Calculated properties

HISS gives Ga substituting for B in Pt3B [P2221] (1 in 8) an average DOS within approximately ±0.4 eV of the Fermi level of 0.341 states/eV per atom. r2SCAN predicts that La2Ti3MnB4 [C222] (remark: doubtful: it includes the strain energy of another functional's geometry) has an enthalpy of mixing ΔH_mix from the I4/mmm end members LaMn2B2 and LaTi2B2 of 63.45 meV/atom. PBEsol predicts that Bi at the vanadium position in α-copper(II) orthovanadate [P-1, #2] (1 in 4) (remark: doubtful: the cells may be in different spin or electronic states, so their differences needn't come from the stated change) has an average DOS within approximately ±0.4 eV of the Fermi level of 0.375 states/eV per atom, a spin polarization ratio near the Fermi energy of -0.66 %, a total magnetic moment per cell of 2.044 μB and a maximum spin magnetic moment on a single atom of 0.504 μB. PET-OMat-S (machine-learned potential) gives monoclinic Tl3Na2Br5 [C2/m, #12] an incompressibility of 15 GPa. rVV10 predicts that Sr3CaS2Cl4 [Pm] (remark: doubtful) has a me* of 0.71 m_0. MS1 gives orthorhombic Al2GaPSb2(100) surface [Imm2, #44] (8.4 Å film) a conduction band minimum below the vacuum level of 4.02 eV. optB88-vdW gives hexagonal Ta5Si3N [P6_3/mcm, #193] an average DOS within approximately ±0.4 eV of the Fermi level of 0.372 states/eV per atom. r2SCAN predicts that full-Heusler GaNi2Zr(110) surface (4.3 Å film) has a mean nearest-neighbor separation of 2.469 Å, a z_max − z_min of the slab's atomic positions of 2.424 Å and a closest atom–atom distance of 2.464 Å. r2SCAN gives a neutral Co self-interstitial in orthorhombic Co2YLa [Amm2, #38] (28-atom cell, from the pure elements) (remark: doubtful) a defect formation enthalpy ΔHf of -0.74 eV. r2SCAN+D4 gives monoclinic Tl4SrBaO4 [P2/m, #10] a me* of 0.32 m_0. HSE06 predicts that tetragonal SnZn2SiAs4 [I-42m, #121] has a calculated direct band gap of 0.738 eV and a harmonic mean of the directional hole effective masses of 0.141 m_0. r2SCAN gives orthorhombic Ru6Nb5Ta [Immm, #71] a volume per atom of 15.8 Å^3/atom. HSE06 predicts that Ta substituting for Zr (site 3 of 3) in HfZr5In6 [Immm] (1 in 15) (remark: doubtful: it includes the strain energy of another functional's geometry) has a substitution energy of 1.14 eV. PET-MAD-S 1.6 (machine-learned potential) predicts that triclinic Bi3Sn2Cs6Sb3 [P1, #1] has a shear modulus (VRH average) of 8.60 GPa, a Young's modulus E in the Hill approximation of 21.74 GPa, a highest Γ-point phonon frequency of the simulation cell of 148.3 cm-1, an enthalpy of mixing ΔH_mix from the Cm end members Cs3SnSb3 and Cs3SnBi3 of -1.014 meV/atom, a Voigt-Reuss-Hill Poisson ratio ν_VRH of 0.264 and a longitudinal wave velocity of the polycrystalline aggregate of 2.285 km/s. HSE06 predicts that S at the O position (site 3 of 3) in monoclinic HfBaP2O8 [C2/m, #12] (1 in 32) has a calculated largest energy gap near the Fermi level of 5.645 eV and a calculated E_gap (HOMO-LUMO) of 5.645 eV. r2SCAN+D3(BJ) gives Bi at the Sn position (site 1 of 4) in trigonal Sn4S3SeTe4 [P3m1, #156] (1 in 12) a cell parameter a of 3.915 Å, a lattice parameter c of 25.52 Å, a mean dopant-site bond length (CN = 6) of 2.969 Å and a relative change in volume per atom of 1.290 %. HSE06 gives cubic BeMg3C2 [Pn-3m, #224] a formation energy per atom of 0.33 eV/atom. PBEsol gives BaTa2Se6 [C2/m] a formation energy per atom of -0.85 eV/atom. r2SCAN predicts that Sb substituting for Ge in beta-MoGe2 [I4/mmm] (1 in 18) has an average DOS within approximately ±0.4 eV of the Fermi level of 0.219 states/eV per atom. LDA predicts that F at the O position in tetragonal RuZrBa2O6 [I4/mmm, #139] (1 in 18) has an average DOS within approximately ±0.4 eV of the Fermi level of 0.358 states/eV per atom, a spin polarization ratio near the Fermi energy of -44.99 %, a total magnetic moment per cell of 4.941 μB and a maximum spin magnetic moment on a single atom of 1.199 μB. HSE06 predicts that Na at the Si position in tetragonal Nb3Si2 [P4/mbm, #127] (1 in 12) has a substitution energy of 4.78 eV. MS1 gives a (110) thin film of Cr3V5 (about 8 Å thick, with Mo for the outermost Cr) (remark: doubtful) an average DOS within approximately ±0.2 eV of the Fermi level of 0.773 states/eV per atom. MS-PBEl predicts that rhombohedral RuLiO3 [R3c, #161] has an average DOS within approximately ±0.2 eV of the Fermi level of 0.554 states/eV per atom. HSE06 predicts that a (110) thin film of SnCdSb2 (about 14 Å thick, with P for the outermost Sb) has a conduction band minimum below the vacuum level of 4.25 eV. mBEEF gives the (100) surface of ScRhPtIn [I-4m2] (12.8 Å film) a calculated band gap of 0.00 eV. PBEsol gives rhombohedral Mo6Nb(0001) surface [R-3m, #166] (19.1 Å film) a WF of 4.13 eV. PBEsol gives Cs2RuCl4Br2 [I4/mmm] a longitudinal wave velocity of the polycrystalline aggregate of 2.213 km/s, a vt (polycrystal) of 1.231 km/s and a Debye temperature derived from elastic moduli of 131.2 K. PBEsol gives tetragonal Sn4GeTe5(100) surface [I4, #79] (14.7 Å film) a conduction band minimum below the vacuum level of 3.89 eV. PBEsol predicts that neutral antisite Cr on the Al sublattice (next to 11 Al and 1 Cr) in tetragonal Al8Cr [I4/mmm, #139] (27-atom cell) (remark: doubtful) has an average DOS within approximately ±0.4 eV of the Fermi level of 0.517 states/eV per atom, a spin polarization ratio near the Fermi energy of 3.04 %, a total magnetic moment per cell of 5.184 μB and a maximum spin magnetic moment on a single atom of 2.218 μB. TASK predicts that In at the Nb position in 2H-niobium disulphide [P6_3/mmc, #194] (1 in 8) has an average DOS within approximately ±0.4 eV of the Fermi level of 0.454 states/eV per atom. r2SCAN50 predicts that Sr2Ca3Bi2O2 [P-4m2] has a calculated band gap of 3.54 eV. rVV10 gives ScMn2Al4 [I4/mmm] an average DOS within approximately ±0.4 eV of the Fermi level of 0.692 states/eV per atom, a spin polarization ratio near the Fermi energy of 1.67 %, a maximum spin magnetic moment on a single atom of 1.986 μB, an E_MAE (easy axis > 0) of -0.043 meV/atom, a magnetocrystalline anisotropy energy density (positive for an easy axis) of -0.460 MJ/m³ and an element-resolved orbital moment for the most magnetic element of 0.034 μB.